First-principles data

Compound, Symmetry, System, Theory, Remark, Result
"amorphous mixed oxide of indium, gallium and zinc in the atomic proportions 4:1:1", -, "Ga atom (neighbours O at 1.82, 1.85, 1.88 and 1.90 Å; nearest metal Zn at 2.90 Å; 2.59 Å from the defect) at interstitial H (charge +1; as a hydroxyl; nearest metals Ga at 2.6 Å, In at 2.6 Å, In at 2.8 Å, In at 3.0 Å and In at 3.3 Å)", r²SCAN, "not checked against measurements; a learned potential made the glass; the structure isn't a minimum in HSE06; includes a lasting rearrangement of the glass; without the cell's charged background, about 0.2 eV higher per unit of positive charge; with the core hole its sign may differ", Ga 1s XPS binding energy shift (initial-state approximation) referenced to the mean of all Ga sites in the defect-free film 0.36 eV; initial-state Ga 1s core-level binding energy shift relative to the same atom in the defect-free structure 0.31 eV
unmodified copper (100), -, "ordered monolayer of the sulfonic acid C10H5F17O3S (R-SO3H → RSO3* + ½ H2, R = 1H,1H,2H,2H-perfluorodecyl), molecules packed at 3.16 per nm², 1 to a cell", r²SCAN+rVV10 on rev-vdW-DF2 geometries, this kind of calculation missed its lab check; such changes were mostly too negative, coating-induced work function change -0.10 eV
Zn diffusion along the coincidence interface of Rh(111) with N-terminated TiN(111), -, "matched at 16:13 surface cells, rotated by 13.9°, TiN strained by -0.4% and -0.4%", r²SCAN, this method missed its lab check; an idealized interface, energy barrier for migration along [-101] of the pair formed by Zn on a Rh site and a Rh vacancy 1.58 eV; energy barrier for migration along [1-21] of the pair formed by Zn on a Rh site and a Rh vacancy 1.58 eV
HCOOH* → CHOH* + O* reaction on toluene-precovered (1.1 toluene/nm²) Mo(110), -, surface cell area 1.75 nm², r²SCAN+rVV10//rev-vdW-DF2, the same calculation in rev-vdW-DF2 missed its lab check on clean surfaces' barriers; the clean surface's cell may differ in width, ΔETS relative to the clean surface (gas-phase reference for both) 0.11 eV
Re substituting for Ta in amorphous Ta₇₅Si₂₅, -, site average, PBEsol on r²SCAN geometries, not checked against measurements; a learned potential made the glass; sites were chosen for an easy hop of the host's atom, "dopant–vacancy pair binding energy, adjacent Ta vacancy, positive if attractive -0.09 eV; barrier to jump into a neighbouring Ta vacancy 1.26 eV; vacancy-mechanism activation energy referenced to Ta self-diffusion, ΔEm − Eb with Eb positive for attraction 0.94 eV"
"amorphous mixed oxide of indium, gallium and zinc in the atomic proportions 1:1:2", -, "O atom (neighbours Zn at 1.88 Å (which has 3 O), Zn at 1.93 Å (5 O), Zn at 1.94 Å (4 O); 3.32 Å from the defect) at an O vacancy (charge 0; the missing O was bonded to 2 In and 2 Zn; nearest metals Zn at 1.7 Å, In at 2.0 Å, In at 2.1 Å, Zn at 2.4 Å and In at 3.2 Å)", LAK with a full core hole on r²SCAN geometries, such values missed their lab check; a learned potential made the glass, change in oxygen K-edge X-ray absorption onset energy from that of the same atom without the defect -0.32 eV; O K-edge XAS centroid shift vs. the same atom in the defect-free structure 0.27 eV
zirconium trialuminide (ZrAl₃), I4/mmm, "D0₂₃ type, tensile loading in the [001] direction under uniaxial stress", RPBE, the same calculation in r2SCAN missed its lab check; in r2SCAN an instability sets in before the peak, ideal strength in tension (first peak of the true stress vs. strain curve) 18.9 GPa
zinc-blende Si₀.₅Ge₀.₅, -, "Hg substitutional on Si (Hg_{Si}), an ordered alloy, charge +1, spin 3/2, about Td symmetry, nucleus: Ge with 3 Si at 2.38 Å and 1 Hg at 2.59 Å, 2.59 Å from the atom with the most spin, mean of 4 alike", HSE, the ground state is unsure; probably depends on the cell's size; sensitive to the k-mesh; the isotropic part lacks core polarization, ⁷³Ge Fermi contact hyperfine interaction -4.52 MHz; anisotropic ⁷³Ge hyperfine coupling constant b (A∥ = a + 2b) -4.40 MHz
(0001) surface of β-Si₃N₄ bearing 6.0 NH₂ and 6.0 NH per square nanometer, -, "band of the torsion of NH2 bonded to Hf (mixed with the wag of NH2 bonded to Hf; one mode per cell) at the reacting site before the step N-HfCl(NH2)2* + NH3 → N-Hf(NH2)3* + HCl (earlier: HfCl4 binds at N-H and loses Cl as HCl, then NH3 replaces the grafted group's Cl with NH2, releasing HCl (twice)), cell area 1.5 nm²", r²SCAN+rVV10, "less sure, as it couples to atoms that were held", portion of the band attributable to the stated motion 39 %
rutile titania, P4₂/mnm, "Rh substitutional on Ti (Rh_{Ti}), spin state with total moment 3 μB for defect charge +2 and 2 μB for defect charge +1", r²SCAN, depends on the cell's size; from an extrapolated curve; such values missed their lab check, "Franck–Condon shift dFC in charge state +2, from the geometry of charge state +1 0.66 eV; Huang–Rhys factor S for relaxation in charge state +2 from the geometry of charge state +1 15"
"post-reactive complex for MoO₂I₂ + Al(C₂H₅)₃ → MoO₂(C₂H₅)I + Al(C₂H₅)₂I (ligand exchange, gas phase)", -, 2S+1 = 1, ωB97X-D3(BJ), -, interatomic distance R(Mo-I) for the bond cleaved during the reaction 2.97 Å; Mayer bond order of the Mo–I bond broken in the reaction 0.62; interatomic distance R(Al-C) for the bond cleaved during the reaction 4.15 Å; Mayer bond order of the Al–C bond broken in the reaction 0.00; d(Mo–C) for the bond formed by the reaction 2.10 Å; Mayer bond order of the new Mo–C bond made by the reaction 1.08
(101) face of α-cristobalite (SiO₂) bearing 4.9 single silanols (≡Si–OH) per square nanometre, -, "reaction Al-O-H* + TiCl4 → Al-O-TiCl3* + HCl (next cycle's ligand exchange; following O-H* + AlMe3 → O-AlMe2* + CH4 and then O-AlMe2* + H2O → O-AlMe(OH)* + CH4 and then O-AlMe(OH)* + H2O → O-Al(OH)2* + CH4; the grafted Al is bonded to one O and one OH of the surface), 1.63 nm² supercell", transition-state theory on rev-vdW-DF2//r²SCAN+rVV10, r2SCAN+rVV10 missed its lab check on barriers; the starting surface has a lower form, "lg(r/s⁻¹) per vacant site for reaction from the gas phase at 300 °C and 1 Torr 4.2; lg(r/s⁻¹) per vacant site for reaction from the gas phase at 400 °C and 1 Torr 3.8; log10 k for the surface reaction of the adsorbed reactant (k in s⁻¹, 100 °C) 6.7; log10 k for the surface reaction of the adsorbed reactant (k in s⁻¹, 200 °C) 8.1; log10 k for the surface reaction of the adsorbed reactant (k in s⁻¹, 300 °C) 9.1; log10 k for the surface reaction of the adsorbed reactant (k in s⁻¹, 400 °C) 9.7"
H₂ adsorbate on the RhAl(110) slab with mixed Al–Rh termination and a pre-existing Cl adlayer of 6.9 atoms/nm², -, surface cell area 1.01 nm², optB88-vdW//rev-vdW-DF2, the same calculation in rev-vdW-DF2 missed its lab check on clean surfaces, adsorption energy (negative values indicate binding) -0.27 eV
zinc-blende silicon carbide, -, "Ni interstitial (Niᵢ), defect charge +1, spin moment 1 μB, 1×10²⁰ defects per cm³, phonon-electron scattering not included", HSE06 (partly with r²SCAN force constants) + T-matrix and Boltzmann transport, the same calculation in r2SCAN missed its lab check on dopants that give free carriers; the defect's scattering is probably a little low; leaves out scattering by the defect's spin or reorientation; may not be converged in the phonon mesh, lattice thermal conductivity κL at 300 K with the defect modeled as a massless force-constant perturbation 260 W/(m·K)
amorphous SiO₂ containing one OH for every six silicon atoms (simulated as Si₃₆O₇₅H₆), -, "reaction Si-OH + H2S → Si-SH + H2O of one molecule with one Si-OH bond, scissile bond 1.61 Å, one site picked for a low-lying TS, Si reaction center bound to 4 O, departing O bound to 1 H and 1 Si at 119° from the scissile bond", r²SCAN on r²SCAN+rVV10 geometries, the same calculation in r2SCAN+rVV10 missed its lab check on reaction energies; the glass is a bond-switching model, overall reaction energy from the separated molecule and glass to the reacted glass and gaseous by-product (negative if exothermic) 0.77 eV
Ir(111) covered by a quarter monolayer of fcc-hollow O in a (2×2) structure, -, "band of the C-H stretch of CH bonded to two C and Ru (the lower in wavenumber of 2 such; one mode per cell) at the reacting site after the step RuCp2 → C10H9Ru* + H* (RuCp2 dissociates at a C-H bond of a ring), cell area 1.0 nm²", rev-vdW-DF2, such values missed their lab check in r2SCAN+rVV10; the product may have lower forms, harmonic wavenumber 3037 1/cm
elementary step Si₂H₆* → SiH₃SiH₂* + H* on CoSi(100) (Co/Si termination) precovered with 1.9 cyclopentadienyl (Cp) per nm², -, surface cell area 1.56 nm², r²SCAN+rVV10//rev-vdW-DF2, the same calculation in rev-vdW-DF2 missed its lab check on clean surfaces' barriers; the slab's lower magnetic state isn't used, "reverse barrier height, Eb,rev, from products at infinite separation on the surface 0.74 eV; apparent activation barrier, referenced to the gas-phase reactant -2.52 eV"
"Mg-doped, O-deficient Pca2_1 HfO₂ with Mg on 3.12% of cation sites and O vacancies on 1.56% (charge-compensating) plus 1.56% (uncompensated) of the O sites", -, "cell and ions relaxed to zero stress, single Hf₃₁MgO₆₂ SQS cell, single-domain state, 1 along the long axis, 3 along P measured from the fluorite phase", HSE, not checked against measurements, elastic tensor component C11 359 GPa; elastic tensor component C22 400 GPa; elastic tensor component C33 400 GPa; elastic tensor component C23 128 GPa; elastic tensor component C13 103 GPa; elastic tensor component C12 136 GPa
one additional Cl atom incorporated in an amorphous Ta₅₀C₂₅N₂₅ matrix, -, "before zero-point correction, for one supercell, atom in its lowest-energy position 2.44 Å, 2.55 Å, 2.56 Å and 2.76 Å from four nearby Ta atoms", RPBE on rescaled r²SCAN geometries, "not checked against measurements; a site's energy may be too low, if the glass itself settled; a most stable site has a host atom moved to another place, and a lower one may have been missed; a learned potential made the glass", solution energy per atom at the most stable site relative to Cl₂ gas 0.32 eV
cyclo[CH₂CH₂CH₂CH₂CH₂CH₂]* + * → cyclo[CH₂CH₂CH₂CH₂CH₂CH]* + H* over Pt(111), -, -, RPBE//rev-vdW-DF2, not checked against measurements, reaction energy with each species adsorbed separately 0.27 eV
combined attack of H₃PO₄ and H₃O⁺ on a SiF₃-OSi(OH)₃ cluster representing SiO₂ with Si–O bond rupture in aqueous medium, -, "associative (A) path, second alternative to the lowest found, 3 added explicit waters, 1 M preassembled etchant", ωB97M-V/SMD//B3LYP-D4, this method missed its lab check, ΔG‡ at 25 °C (maximum rise in G from the reactants or any prior minimum) 65.5 kJ/mol
gaseous ZnClBr, -, name: bromochlorozinc, G0W0@ωB97X-D3(BJ)//ωB97X-D3(BJ), not checked against measurements, "BE of occupied level 8 (levels counted from the highest, degeneracies grouped) 25.1 eV"
"indium gallium oxide (amorphous, 3 In per 1 Ga)", -, "In atom (bonded to 5 O at 2.07 to 2.13 Å), quenched sample no. 6, free of defects", r²SCAN, "such values missed their lab check, which had only other elements; a learned potential made the glass", indium-115 quadrupolar coupling C_Q 236 MHz; ηQ 0.76
adsorbate-free cubic-phase TaN(100) with structural distortion, -, "surface Ta atom (bonded to 5 N, and to C of the adsorbate; 0.5 Å below the adsorbate-free surface's top heavy atom; one of 2 alike) beside intact adsorbed C2H4, at a coverage of 0.65/nm²", r²SCAN ΔSCF on r²SCAN+rVV10 geometries, "its lab check passed, but had no case like this; the thin slab distorts; the surface is metastable, as it has a lower form; the slab is probably too thin, so it may be 0.4 eV off", "Ta 4f7/2 core-level shift with respect to the substrate line -0.36 eV; Ta 4f7/2 core-level shift excluding final-state screening, relative to the same line of the substrate -0.48 eV; final-state contribution to the Ta 4f7/2 core-level shift relative to the substrate peak 0.12 eV"
Ge impurity at the coincidence interface of (110)-oriented Mo and (0001)-oriented Ru, -, "areal solute density 1/1.05 nm⁻², commensurate 15:16 surface cells, θ = 24.7°, ε(Ru) = 3%, 0.9%", RPBE, "the same calculation in r2SCAN missed its lab check; an idealized interface, with no sites tried inside the Ru", "Rice-Wang embrittlement energy per solute atom, signed negative for embrittlers and positive for cohesion enhancers, solute ending up on the Ru fracture surface -0.64 eV"
alpha-quartz germanium oxide, P3₁21, "Hf–vacancy defect pair (Hf_{Ge}–V_{O}), charge +2, atom: Hf with 6 O at 1.89 to 2.65 Å, part of the defect", r²SCAN, -, ground-state partial charge on hafnium from Bader analysis 2.61 e
the seventh transition state in the aqueous cleavage of the Si-N bond of Si(NH2)2(OH)-NHSiH3 (a cluster model of silicon nitride) by HF, -, "6 further explicit waters, etchant at 1 mol/L, associative path; at this point: Si-N breaks", ωB97M-V/SMD//B3LYP-D4, -, Wiberg bond index of the Si–N bond to the leaving group 0.16; IAO-derived charge of the silicon center 1.83 e; IAO-derived partial atomic charge on the N being displaced -0.99 e
AbBcA BaCcB-stacked bilayer In₂S₃ (α-In₂Se₃ structure) with the tetrahedral sides facing outward, -, "biaxially strained by +2%, stacking written from the bottom layer up, anion sites capitalized", rev-vdW-DF2 with spin-orbit coupling, not checked against measurements, difference in mean electrostatic potential at the atomic sites (upper layer minus lower) 4.5 mV
MnCl2(10-14), -, "reaction MnBr* + Cl* → Mn vacancy + MnClBr(g) at a top Mn atom (originally bonded to 5 Cl), 1.58 nm² cell", r²SCAN+rVV10, not checked against measurements, desorption energy of the volatile etch product 2.82 eV
wurtzite GaN with 4.17% of the anions replaced by As, -, "σ = 0, Ga₄₈N₄₆As₂ supercell", r²SCAN, not checked against measurements, "basal-plane static dielectric constant at fixed strain 10.07; c-axis static dielectric constant, strain-clamped 11.43"
niobium trialuminide (NbAl₃), I4/mmm, "D0₂₂, ideal shear in the (001)[010] system, relaxed (other stresses zero)", r²SCAN, -, Nb-Al bond length (most elongated bond of this type) under a shear strain of 0% 2.875 Å; Nb-Al bond length (most elongated bond of this type) under a shear strain of 1.4% 2.897 Å; Nb-Al bond length (most elongated bond of this type) under a shear strain of 3.5% 2.932 Å; Nb-Al bond length (most elongated bond of this type) under a shear strain of 7% 2.996 Å; Nb-Al bond length (most elongated bond of this type) under a shear strain of 10.5% 3.066 Å; Nb-Al bond length (most elongated bond of this type) under a shear strain of 14% 3.144 Å
the reaction CH2CH2I* + O* → CH2ICH* + OH* on W(110), -, -, r²SCAN+rVV10//rev-vdW-DF2, "the same calculation in rev-vdW-DF2 missed its lab check; the path's real top is probably higher; only an estimate, as no saddle converged; the top lies below the separated reactants or products", barrier height from the separately adsorbed reactants 0.40 eV